{"compound": "alpha-quartz SiO2", "space_group": "P3221", "system": "C on Si's site next to F on O's site, charge 0, spin 1/2, about C1 symmetry, nucleus: O with 1 C at 1.34 Å and 1 Si at 1.60 Å, 1.34 Å from the atom with the most spin", "method": "r²SCAN on HSE06 geometries", "remark": "in a test radical the isotropic part was over 25% off the all-electron value", "isotropic ¹⁷O HFCC [MHz]": -49.6, "oxygen-17 anisotropic hyperfine constant b, defined by A∥ = a + 2b [MHz]": -15.5}
{"compound": "monoclinic HfO2", "space_group": "P21/c", "system": "interstitial Hf, charge +3, spin 1/2, about C1 symmetry, nucleus: O with 4 Hf at 2.03 to 2.29 Å, 4.29 Å from the atom with the most spin", "method": "DD-PBE0 on HSE06 geometries", "isotropic ¹⁷O HFCC [MHz]": -0.91, "oxygen-17 anisotropic hyperfine constant b, defined by A∥ = a + 2b [MHz]": -3.30, "quadrupolar coupling constant χ of oxygen-17 [MHz]": 1.21, "Voronoi atomic spin population ρ [electrons]": 0.025}